DFT results

Measurements on SiC (3C, F-43m) find a formation enthalpy of -62.7 kJ/mol (298 K).
Task: estimate the PET-OMat-S (machine-learned potential) result for 19H-SiC (P3m1).
Answer: energy of formation -0.26 eV/atom